DFT results

manganese nickel phosphide (MnNiP) in P4/nmm / DFT-r2SCAN / density: 6.55 g/cm³ / energy above competing phases: 14 meV/atom / cohesive energy: 4.38 eV/atom / states at Fermi level: 0.45 per eV per atom
FeRhO3 in R3m / r2SCAN+U / formation energy: -1.3 eV/atom
potassium vanadium iodide (KVI3) in Fddd / r2SCAN+U+rVV10 / largest atomic moment: 2.73 μB / magnetisation: 0.18 T / lead of parallel spins over the best other order: 5 meV per magnetic atom
lithium yttrium palladium arsenide (Li2YPd2As2) in R-3m / DFT-r2SCAN / formation energy: -1.0 eV/atom
1T-VS2 in P-3m1, j: 0.85, double counting: fixed, kelvin: 600 / PBEsol+DMFT at 600 K with J = 0.85 eV and a fixed double counting, paramagnetic / paramagnet's gap by DMFT: 0.0 eV / mass enhancement by DMFT: 1.7 / electronic heat capacity coefficient γ by DMFT, per formula unit: 12.7 mJ/(mol K²) / paramagnet's largest lasting local moment along one axis by DMFT: 0.7 μB / largest instantaneous local moment along one axis by DMFT: 1.98 μB
RbKSiF6 in F-43m / DFT-r2SCAN / magnetic moment: 0.0 μB/atom
Re-Al compound Re3Al2 in I4/mmm / DFT-r2SCAN / formation energy: -0.1 eV/atom
magnesium chromium vanadium sulfide (MgCr2VS6) in R-3 / r2SCAN+rVV10 / density: 3.46 g/cm³ / energy above competing phases: 70 meV/atom / cohesive energy: 4.40 eV/atom / states at Fermi level: 0.42 per eV per atom
cesium copper scandium selenide (CsCuScSe3) in Cmcm / r2SCAN+rVV10 / formation energy: -1.3 eV/atom
cesium protactinium sulfide (CsPaS3) in Pnma / r2SCAN+rVV10 / formation energy: -1.8 eV/atom
lithium manganese cadmium phosphide (Li2Mn4CdP4) in P-4m2 / DFT-r2SCAN / formation energy: -0.6 eV/atom
beta-CuI in P-3m1 / a fit to the RPA's screening (on r2SCAN's bands) / inverse range of the screening: 1.26 Å⁻¹